Computed values

[DD-RSH-CAM] orthorhombic Si2ON2 (disilicon dinitride oxide) [No. 36], P incorporated on the N sublattice (remark: this charge state isn't settled): distance between P and its nearest neighbor Si in the -3 charge state = 2.09 angstrom, off-center displacement of P (charge state -3) = 2.28 angstrom
[DD-RSH-CAM] zircon-type hafnium(IV) silicate, P incorporated on the O sublattice: distance between P and its nearest neighbor Si in the -1 charge state = 2.00 angstrom, off-center displacement of P (charge state -1) = 0.42 angstrom
[DFT-HSE06] 4H-SiC [P63mc], P on C's site, on the 2a site with 4 Si neighbours at a mean 1.89 Å: distance between P and its nearest neighbor Si in the 0 charge state = 2.15 angstrom, off-center displacement of P (charge state 0) = 0.01 angstrom